Computed values

Crystal, Space group, Functional, Energy relative to the composition-weighted average of RbAlO₂ and RbGaO₂ in their Fd3̄m forms [meV per atom]
Rb₂AlGaO₄, "I4̄m2, no. 119", GGA-PBEsol, -2.451